Calculated properties

Q: What does PET-OMAD-S+D3(BJ) (machine-learned potential) give for Se₅Te (P2)?
A: The energy relative to the C2 ordering with 33% unlike pairs is -9.367 meV atom⁻¹.